r2SCAN0 gives Ag2Cu2TiTe4 [I-42m] (+0.75% biaxial strain in the (001) plane) a theoretical band gap of 2.44 eV.